Q: What does DFT-PBEsol give for a neutral Te monovacancy (VTe) in GaSc6Te2 in P-62m (27-atom supercell)?
A: The density of states N(E) averaged over approximately E_F ± 0.4 eV is 1.199 states/eV per atom.

Task: estimate the WC result for Ti3Cr2N5 in C2/m (remark: doubtful: the k-mesh, or the interpolation on it, may be too coarse).
Answer: density of states N(E) averaged over approximately E_F ± 0.4 eV 0.419 states/eV per atom

Task: estimate the DFT-PBEsol result for a neutral C-on-Si antisite in NbSiC2 in P3m1 (36-atom cell).
Answer: density of states N(E) averaged over approximately E_F ± 0.4 eV 0.424 states/eV per atom

Q: What does DFT-PBE give for Au4GaBa in P6/mmm?
A: The density of states N(E) averaged over approximately E_F ± 0.4 eV is 0.302 states/eV per atom.

Q: What does DFT-PBE give for Ge2SiC in Cm?
A: The density of states N(E) averaged over approximately E_F ± 0.4 eV is 0.212 states/eV per atom.

Q: What does DFT-r2SCAN give for CoFeLa2Si2 in P-4m2 (remark: doubtful: the average over energy may be far from the value at the Fermi level itself, and can even change the other way)?
A: The density of states N(E) averaged over approximately E_F ± 0.4 eV is 0.486 states/eV per atom.

Task: estimate the MS2 result for pyrite-type NiS2 in Pa-3.
Answer: density of states N(E) averaged over approximately E_F ± 0.4 eV 0.750 states/eV per atom

Task: estimate the WC result for a neutral Fe monovacancy (VFe) in FeLiAs in P4/nmm (24-atom supercell).
Answer: density of states N(E) averaged over approximately E_F ± 0.4 eV 0.612 states/eV per atom, spin polarization near E_F -21.35 %, total magnetization of the cell 2.852 μ_B and maximum spin magnetic moment on a single atom 1.228 μ_B

Q: What does DFT (LDA) give for Pd substituting for Pt in PtSn4 in Ccce (25% Pd)?
A: The density of states N(E) averaged over approximately E_F ± 0.4 eV is 0.398 states/eV per atom.

Task: estimate the revPBE result for AgAl4 in P-6m2.
Answer: density of states N(E) averaged over approximately E_F ± 0.4 eV 0.365 states/eV per atom

Task: estimate the DFT-PBEsol result for NiCo2Fe3 in P2/m.
Answer: density of states N(E) averaged over approximately E_F ± 0.4 eV 0.979 states/eV per atom, spin polarization near E_F -58.22 % and maximum spin magnetic moment on a single atom 2.630 μ_B

Q: What does RPBE give for a neutral Cr monovacancy (VCr) in AlCrMo in I4mm (27-atom supercell) (remark: doubtful)?
A: The density of states N(E) averaged over approximately E_F ± 0.4 eV is 0.740 states/eV per atom.

Q: What does DFT-PBEsol give for Sn6VNb5Y in Cmm2?
A: The density of states N(E) averaged over approximately E_F ± 0.4 eV is 0.483 states/eV per atom.

Task: estimate the DFT-r2SCAN result for neutral interstitial B (B(i)) in InZr2C MAX phase (32-atom supercell).
Answer: density of states N(E) averaged over approximately E_F ± 0.4 eV 0.320 states/eV per atom

Task: estimate the revPBE result for Te replacing Se (TeSe) (next to 4 Mg and 2 Zn) in ordered Mg0.5Zn0.5Se in P4/mmm (1 in every 16 substituted).
Answer: density of states N(E) averaged over approximately E_F ± 0.4 eV 0.088 states/eV per atom

Q: What does DFT (LDA) give for NiCo4Si10 in C2/m?
A: The density of states N(E) averaged over approximately E_F ± 0.4 eV is 0.287 states/eV per atom.

Task: estimate the DFT-PBE result for Si replacing Ge (SiGe) (next to 4 Ge) in ordered Sn0.5Ge0.5 in P3m1 (1 in every 12 substituted).
Answer: density of states N(E) averaged over approximately E_F ± 0.4 eV 0.148 states/eV per atom

Task: estimate the DFT-PBEsol result for a neutral Se-on-S antisite defect (SeS) in ordered CdS0.5Se0.5 in R-3m (28-atom supercell).
Answer: density of states N(E) averaged over approximately E_F ± 0.4 eV 0.130 states/eV per atom

Q: What does DFT (LDA) give for Fe replacing Co (FeCo) in L21 Co2MnSi (x_Fe = 6.25%)?
A: The density of states N(E) averaged over approximately E_F ± 0.4 eV is 0.545 states/eV per atom, the spin polarization near E_F is 29.97 %, the total magnetization of the cell is 38.94 μ_B and the maximum spin magnetic moment on a single atom is 2.824 μ_B.

Task: estimate the DFT-r2SCAN result for ordered TiPt3Si3.5Ge0.5 in Cm (intermediate pair configuration).
Answer: density of states N(E) averaged over approximately E_F ± 0.4 eV 0.439 states/eV per atom and E_int of the pair (< 0 for attraction) 0.093 eV

Q: What does PBE+D3(BJ) give for Al substituting for Sn in VSnS4 in P2/m (1 in 4) (remark: not the ground state)?
A: The density of states N(E) averaged over approximately E_F ± 0.4 eV is 0.445 states/eV per atom, the total magnetization of the cell is 0.000 μ_B and the maximum spin magnetic moment on a single atom is 0.645 μ_B.

Task: estimate the r²SCAN+D3(BJ) result for Al replacing vanadium (Al(V)) in VMoS4 in P-6m2 (1 in every 4 substituted).
Answer: density of states N(E) averaged over approximately E_F ± 0.4 eV 0.295 states/eV per atom, spin polarization near E_F 41.26 %, total magnetization of the cell 2.594 μ_B and maximum spin magnetic moment on a single atom 0.918 μ_B

Q: What does PW91 give for Au replacing Cu (AuCu) in Al2CuMg in Cmcm (x_Au = 12.5%)?
A: The density of states N(E) averaged over approximately E_F ± 0.4 eV is 0.265 states/eV per atom.

Q: What does DFT-PBE give for ZrPtSiGe in Pmm2?
A: The density of states N(E) averaged over approximately E_F ± 0.4 eV is 0.492 states/eV per atom.